First-principles data

Task: estimate the HSE06 (partly with r2SCAN force constants) + T-matrix and Boltzmann transport result for tantalum substituting for silicon (Ta(Si)) in β-SiC (charge +1, no free-carrier scattering, 1e20 defects/cm³, 300 K, relaxation-time approximation) (remark: the same calculation in r2SCAN missed its lab check on dopants that give free carriers; the defect's scattering is probably a little low; from a small supercell, whose images affect the defect strongly).
Answer: phonon frequency at 50% cumulative lattice thermal conductivity 6.1 THz and phonon mean free path at 50% cumulative thermal conductivity 96 nm